First-principles data

- CaGeRh2 [P63/mmc, hexagonal]: r²SCAN intraband plasma frequency 3.36 eV, root mean square (RMS) electron velocity on the Fermi surface 3.82 ×10⁵ m/s, ρ·λ 18.4 ×10⁻¹⁶ Ω m², ωp,min 2.26 eV, maximum plasma frequency 4.87 eV, resistivity–mean free path product along the best axis 10.0 ×10⁻¹⁶ Ω m²
- Au2Ba6Rh [Pnnm, orthorhombic]: r²SCAN intraband plasma frequency 1.78 eV, root mean square (RMS) electron velocity on the Fermi surface 3.19 ×10⁵ m/s, ρ·λ 54.1 ×10⁻¹⁶ Ω m², ωp,min 1.71 eV, maximum plasma frequency 1.88 eV, resistivity–mean free path product along the best axis 47.9 ×10⁻¹⁶ Ω m²
- Y2WMnSi2C [Cm]: r²SCAN intraband plasma frequency 1.79 eV, root mean square (RMS) electron velocity on the Fermi surface 2.17 ×10⁵ m/s, ρ·λ 35.8 ×10⁻¹⁶ Ω m², ωp,min 1.21 eV, maximum plasma frequency 2.45 eV, resistivity–mean free path product along the best axis 19.8 ×10⁻¹⁶ Ω m²
- CaLa2Ag9 [R-3m]: r²SCAN intraband plasma frequency 3.24 eV, root mean square (RMS) electron velocity on the Fermi surface 3.78 ×10⁵ m/s, ρ·λ 19.5 ×10⁻¹⁶ Ω m², ωp,min 2.63 eV, maximum plasma frequency 3.51 eV, resistivity–mean free path product along the best axis 16.6 ×10⁻¹⁶ Ω m²
- Rh5Al2As [Pbam]: r²SCAN intraband plasma frequency 2.54 eV, root mean square (RMS) electron velocity on the Fermi surface 2.11 ×10⁵ m/s, ρ·λ 17.7 ×10⁻¹⁶ Ω m², ωp,min 2.28 eV, maximum plasma frequency 2.89 eV, resistivity–mean free path product along the best axis 14.1 ×10⁻¹⁶ Ω m²
- AuNbPd [I4mm, tetragonal]: r²SCAN intraband plasma frequency 5.88 eV, root mean square (RMS) electron velocity on the Fermi surface 5.68 ×10⁵ m/s, ρ·λ 8.49 ×10⁻¹⁶ Ω m², ωp,min 5.01 eV, maximum plasma frequency 6.27 eV, resistivity–mean free path product along the best axis 7.62 ×10⁻¹⁶ Ω m²
- C14 Laves phase Na2Ba [P63/mmc]: r²SCAN intraband plasma frequency 2.15 eV, root mean square (RMS) electron velocity on the Fermi surface 3.49 ×10⁵ m/s, ρ·λ 39.9 ×10⁻¹⁶ Ω m², ωp,min 1.64 eV, maximum plasma frequency 2.36 eV, resistivity–mean free path product along the best axis 34.1 ×10⁻¹⁶ Ω m²
- As2BaTa2 [I4/mmm, tetragonal]: r²SCAN intraband plasma frequency 3.71 eV, root mean square (RMS) electron velocity on the Fermi surface 5.39 ×10⁵ m/s, ρ·λ 20.7 ×10⁻¹⁶ Ω m², ωp,min 2.35 eV, maximum plasma frequency 4.23 eV, resistivity–mean free path product along the best axis 17.0 ×10⁻¹⁶ Ω m²